First-principles data

With PBEsol, we obtain for orthorhombic Al3 Cu1 Ni2 [No. 65] a volume of 12.1 Å³ per atom.

Calculations on tetragonal ordered AuGa$_{0.5}$Al$_{0.5}$Se$_2$ [No. 121] with PET-OMAD-S+D3(BJ) (machine-learned potential) (remark: without LO-TO splitting) yield a highest zone-center phonon of 346 cm⁻¹.

With M06-HF, we obtain for cubic ordered In$_{0.875}$Al$_{0.125}$P [No. 216] (in the In$_7$AlAs$_8$ lattice) a theoretical band gap of 5.26 eV.

Calculations on ZrSiO4 [I-4m2] with AK13 yield a theoretical band gap of 3.42 eV. In the lab, ZrSiO4 (phase not stated) shows a band gap of 6.5 eV (approximate).

With r2SCAN, we obtain for tetragonal ordered TaSi$_{1.5}$Ge$_{0.5}$C$_2$ [No. 119] (under biaxial strain of -3% in the (110) plane) a lowest optical phonon at the zone centre (negative if imaginary) of 51.56 cm⁻¹.

With HSE06, we obtain for triclinic ordered Ge$_{0.5}$SiSn$_{0.5}$PbC$_2$ [No. 1] (uniaxial strain ∥ [001]: -1%) a lowest optical phonon at the zone centre (negative if imaginary) of 91.96 cm⁻¹.

Calculations on chalcopyrite magnesium germanium arsenide with N12 yield a formation energy of -0.17 eV per atom.

With r2SCAN, we obtain for Cd2Zn4S2TeSe3 [C2] a formation energy of -0.78 eV per atom.